HSE06 run on O vacancy in the vicinity of the a-InGa3Zn2O8/a-Al2O3 interface, 4-coordinated site (all Al) in amorphous Al2O3, 5.2 Å away from interface 1 (remark: one site in one model; one charge is only metastable; this method missed its lab check) finished: E_t − E_v (+1/0), a-InGa3Zn2O8 = 3.63 eV, (+1/0) charge transition level below the CBM of amorphous InGa3Zn2O8 = -0.77 eV, E_t − E_v (+1/0), a-Al2O3 = 3.28 eV, (+1/0) charge transition level below the CBM of amorphous Al2O3 = 2.16 eV
HSE06 run on a Ga vacancy with added H near the interface of amorphous HfO2 on amorphous InGa3Zn2O8, 3.0 Å into the amorphous InGa3Zn2O8 from interface 1 (remark: one site in one model; the glass itself may hold the carrier; the passivant doesn't stay bonded at the defect; includes a wider rearrangement of the stack; its depth differs with its charge; this method missed its lab check) finished: E_t − E_v (+1/-2), a-InGa3Zn2O8 = 2.01 eV